First-principles data

With SevenNet-l3i5 (machine-learned potential), we obtain for Se substituting for Cl in monoclinic KO3Cl (P21/m) (1 in 8) a ΔE_sub of -1.73 eV.